DFT results

- cesium uranyl bromide (space group P21/c): r2SCAN and r2SCAN+rVV10 static dielectric constant κ 5.8
- FInO2Sn (space group P4mm): r2SCAN and r2SCAN+rVV10 static dielectric constant κ 30.6
- BiSiSe3 (space group R-3): r2SCAN and r2SCAN+rVV10 static dielectric constant κ 21.7
- Cd2Na4O10Si3 (space group C2/c): r²SCAN static dielectric constant κ 6.3
- olivine-type lithium zinc iodide: r2SCAN and r2SCAN+rVV10 static dielectric constant κ 8.7
- Cl8Na2Ti3 (space group C2/m): r2SCAN+U and HSE06 static dielectric constant κ 4.9
- Ag2HgSiSe3S (space group Cm): r2SCAN and r2SCAN+rVV10 static dielectric constant κ 14.4
- AsBaCdF (space group P4/nmm): r²SCAN static dielectric constant κ 17.3
- Au2GeS3 (space group Cmc21): r2SCAN and r2SCAN+rVV10 static dielectric constant κ 8.1
- AlCuSe3Sr (space group P21/m): r²SCAN static dielectric constant κ 16.3
- Ca5O15Ta4 (space group P-3c1): r²SCAN static dielectric constant κ 33.9
- AgBaF6Pd (space group P1): r2SCAN and HSE06 static dielectric constant κ 11.3
- Co2H3O9P3Pb (space group Cm): r2SCAN+U and HSE06 static dielectric constant κ 15.0
- MgVP4O12 (space group C2/c): r2SCAN+U and HSE06 static dielectric constant κ 5.1
- Zn(H2PO2)2 (space group Pmma): r2SCAN and r2SCAN+rVV10 static dielectric constant κ 5.2
- Ba4Ir3O12Ta (space group R-3m): r²SCAN static dielectric constant κ 23.8
- BiS3Sb (space group Pnma): r2SCAN and r2SCAN+rVV10 static dielectric constant κ 47.8
- CsO8S2V (space group P-3): r2SCAN+U and HSE06 static dielectric constant κ 6.4
- alpha-cobalt pyrophosphate: r2SCAN+U and HSE06 static dielectric constant κ 7.5
- strontium scandate (space group Fd-3m): r²SCAN static dielectric constant κ 19.4
- Cs2F6GaLi (space group P-3m1): r²SCAN static dielectric constant κ 7.6
- sodium aurate (space group Cmcm): r²SCAN static dielectric constant κ 7.4
- Bi2ClErO4 (space group P4/mmm): r²SCAN static dielectric constant κ 23.3
- TiGeSe4 (space group Cmc21): r2SCAN and r2SCAN+rVV10 static dielectric constant κ 14.2